At the DFT-LDA level, TaMoWReSe8 (Pmm2) shows an average volume per atom of 19.3 Å3/atom.
According to TASK, B₆As₅Sb (No. 6) (-3% biaxial strain in the (100) plane) has an average electron effective mass of 0.29 m0.
At the PET-OMat-S (machine-learned potential) level, AgW3 (Fm-3m) (on the lattice of FeW3) shows a lowest ω_opt(Γ) (< 0 if imaginary) of 133.4 cm^-1.
At the r2SCAN meta-GGA level, Li₅HCl₄ (No. 139) shows an average volume per atom of 15.4 Å3/atom.
According to GGA-PBEsol, InSnO₃ (No. 162) (-0.8% biaxial strain in the (0001) plane) has an optical absorption threshold at 10 per micron of 2.673 eV, an optical reflectivity at a wavelength of 589 nm of 16.77 %, a 589 nm refractive index of 2.350, a k at 589 nm of 0.268, a 193 nm refractive index of 1.792 and a k at 193 nm of 0.812.
According to r2SCAN meta-GGA, CoPt₆In (No. 123) (-0.5% biaxial strain in the (001) plane) (remark: not the ground state) has a magnetization M of 0.42 μB/atom.
According to r²SCAN+D3(BJ), ZrTi2Se6 (C2/m) (-1% biaxial strain in the (001) plane) has a N(E) within ~0.2 eV of EF of 0.138 states/eV per atom, an E(ε) − E(0) of 1.142 meV atom⁻¹ and a mean in-plane normal stress in the tension-positive convention of -0.637 GPa.
At the AM05 level, CsGeBiBr₆ (No. 149) (remark: doubtful: it includes the strain energy of another functional's geometry) shows a ΔHf of -1.01 eV atom⁻¹.
At the GGA-PBEsol level, Cs₂SnF₂I₄ (No. 139) shows an average electron effective mass of 0.56 m0.
At the r²SCAN+D3(BJ) level, Hf₂Sn₃Te₁₀ (No. 164) shows a ΔHf of -0.47 eV atom⁻¹.
At the GGA-PBEsol level, Na₂ZnTiTe₄ (No. 82) shows a theoretical energy band gap of 0.83 eV.
According to DFT-LDA, NaCaIrH₆ (No. 131) has a theoretical energy band gap of 3.12 eV.
According to HSE06+D3, Zr₂TiS₃Se₃ (No. 146) (+1% uniaxial strain along [11-20], other dimensions held) has a nearest-neighbor distance averaged over all atoms of 2.505 angstrom, a minimum first-shell coordination distance d_min of S of 2.447 angstrom and a longest S–X distance (X = first-shell neighbor) of 2.543 angstrom.
At the MACE-MPA-0 (machine-learned potential) level, Ti₂Pt₆B (No. 225) shows a lowest ω_opt(Γ) (< 0 if imaginary) of 40.34 cm^-1.
At the GGA-PBEsol level, Co₂Cu₂GaSb (No. 187) shows a ΔHf of -0.01 eV atom⁻¹.
At the vdW-DF3-opt1 level, Ti3Ni4Ge4 (Immm) (+0.5% biaxial strain in the (001) plane) shows an average volume per atom of 13.6 Å3/atom.